Calculations on amorphous AsTeSe (atomic ratio As:Te:Se = 8:27:65) with r²SCAN with HSE06's shift (remark: a learned potential made the glass) yield a RI at 1550 nm of 3.374.
With r²SCAN with HSE06's shift, we obtain for amorphous Ge37Sb33Se30 (remark: a learned potential made the glass) a RI at 1550 nm of 4.793.
Calculations on amorphous GeAsSe (atomic ratio Ge:As:Se = 10:15:75) with r²SCAN with HSE06's shift (remark: a learned potential made the glass) yield a RI at 1550 nm of 2.615.
With r²SCAN with HSE06's shift, we obtain for amorphous SiSe (atomic ratio Si:Se = 5:95) (remark: a learned potential made the glass) a RI at 1550 nm of 2.550.
Calculations on amorphous GeSe (atomic ratio Ge:Se = 34:66) with r²SCAN with HSE06's shift (remark: a learned potential made the glass) yield a RI at 1550 nm of 2.530.
With r²SCAN with HSE06's shift, we obtain for amorphous GeTeSe (atomic ratio Ge:Te:Se = 35:31:34) (remark: a learned potential made the glass) a RI at 1550 nm of 3.496.
With r²SCAN with HSE06's shift, we obtain for amorphous SbTeSe (atomic ratio Sb:Te:Se = 56:28:16) (remark: a learned potential made the glass) a RI at 1550 nm of 5.235.
With r²SCAN with HSE06's shift, we obtain for amorphous SbSeS (atomic ratio Sb:Se:S = 40:36:24) (remark: a learned potential made the glass) a RI at 1550 nm of 3.068.
With r²SCAN with HSE06's shift, we obtain for amorphous GeTeSe (atomic ratio Ge:Te:Se = 34:40:26) (remark: a learned potential made the glass) a RI at 1550 nm of 3.599.
Calculations on amorphous AsSeS (atomic ratio As:Se:S = 10:76:14) with r²SCAN with HSE06's shift (remark: a learned potential made the glass) yield a RI at 1550 nm of 2.603.
Calculations on amorphous GeSe (atomic ratio Ge:Se = 39:61) with r²SCAN with HSE06's shift (remark: a learned potential made the glass) yield a RI at 1550 nm of 2.813.
Calculations on amorphous Sb32Ge20Te48 with r²SCAN with HSE06's shift (remark: a learned potential made the glass) yield a RI at 1550 nm of 5.284.
With r²SCAN with HSE06's shift, we obtain for amorphous GaGeAsSe (atomic ratio Ga:Ge:As:Se = 23:21:23:33) (remark: a learned potential made the glass) a RI at 1550 nm of 3.517.
With r²SCAN with HSE06's shift, we obtain for amorphous Ge21Te52Se27 (remark: a learned potential made the glass) a RI at 1550 nm of 3.891.
Calculations on amorphous SbTeSe (atomic ratio Sb:Te:Se = 26:53:21) with r²SCAN with HSE06's shift (remark: a learned potential made the glass) yield a RI at 1550 nm of 4.573.
Calculations on amorphous GeTeSe (atomic ratio Ge:Te:Se = 19:63:18) with r²SCAN with HSE06's shift (remark: a learned potential made the glass) yield a RI at 1550 nm of 3.927.
With r²SCAN with HSE06's shift, we obtain for amorphous GeSbSe (atomic ratio Ge:Sb:Se = 32:38:30) (remark: a learned potential made the glass) a RI at 1550 nm of 4.893.
With r²SCAN with HSE06's shift, we obtain for amorphous SbSe (atomic ratio Sb:Se = 41:59) (remark: a learned potential made the glass) a RI at 1550 nm of 3.351.
With r²SCAN with HSE06's shift, we obtain for amorphous AsSbTeSe (atomic ratio As:Sb:Te:Se = 5:49:16:30) (remark: a learned potential made the glass) a RI at 1550 nm of 4.541.
With r²SCAN with HSE06's shift, we obtain for amorphous SbTeSe (atomic ratio Sb:Te:Se = 55:35:10) (remark: a learned potential made the glass) a RI at 1550 nm of 5.369.
Calculations on amorphous GaSiSbTe (atomic ratio Ga:Si:Sb:Te = 27:19:8:46) with r²SCAN with HSE06's shift (remark: a learned potential made the glass) yield a RI at 1550 nm of 3.546.
Calculations on amorphous AsTeSe (atomic ratio As:Te:Se = 31:11:58) with r²SCAN with HSE06's shift (remark: a learned potential made the glass) yield a RI at 1550 nm of 3.005.
Calculations on amorphous GeSbTeSe (atomic ratio Ge:Sb:Te:Se = 22:20:48:10) with r²SCAN with HSE06's shift (remark: a learned potential made the glass) yield a RI at 1550 nm of 4.337.
Calculations on amorphous Ge44As21Se35 with r²SCAN with HSE06's shift (remark: a learned potential made the glass) yield a RI at 1550 nm of 3.935.